Calculated properties

* Ag₂Cu in #12, Cd atom occupying an Ag lattice site (Cd_Ag) (site 3 of 3), 1 in 24: SG4 (remark: doubtful: it includes the strain energy of another functional's geometry) substitution energy -0.31 eV
* LaRhP in #109, Ba atom occupying a La lattice site (Ba_La), 1 in 10: r²SCAN+SOC (remark: doubtful: it includes the strain energy of another functional's geometry) substitution energy 1.59 eV
* trirutile NiTa₂O₆, Ti atom occupying a Ni lattice site (Ti_Ni), 1 in 4: HSE06 (remark: doubtful: it includes the strain energy of another functional's geometry) substitution energy -2.21 eV
* TaNb₂CrN₂ in #129, Ni atom occupying a Cr lattice site (Ni_Cr), 1 in 8: r²SCAN+rVV10 substitution energy 0.99 eV
* Ti₅Co₂ in #2, Ta atom occupying a Ti lattice site (Ta_Ti) (12-fold site), 1 in 20: PET-OMAD-S (machine-learned potential) substitution energy 0.39 eV
* Sr₅Bi₂O₂ in #123, Na atom occupying a Sr lattice site (Na_Sr) (14-fold site), 1 in 20: r²SCAN+rVV10 substitution energy 2.23 eV
* Cd₂Zn₂S₃Se in #160, In atom occupying a Cd lattice site (In_Cd) (site 1 of 2), 1 in 8: HSE06 (remark: doubtful: it includes the strain energy of another functional's geometry) substitution energy 1.32 eV
* MgV₂O₄ in #74, Sb atom occupying a Mg lattice site (Sb_Mg), 1 in 4: optB88-vdW (remark: doubtful: it includes the strain energy of another functional's geometry) substitution energy 6.83 eV
* rhombohedral CaC₆, La atom occupying a Ca lattice site (La_Ca), 1 in 8: PBEsol (remark: doubtful) substitution energy -0.40 eV
* AgAlS₂ in #156, Li atom occupying an Ag lattice site (Li_Ag), 1 in 9: SevenNet-0 (machine-learned potential) substitution energy -1.96 eV
* Mg₃Y₃CuSi₂ in #189, Lu atom occupying an Y lattice site (Lu_Y), 1 in 9: r²SCAN+SOC (remark: doubtful: it includes the strain energy of another functional's geometry) substitution energy 0.21 eV
* YRhZn₄ in #216, Hf atom occupying an Y lattice site (Hf_Y), 1 in 4: r²SCAN+D3(BJ)-ATM substitution energy 1.06 eV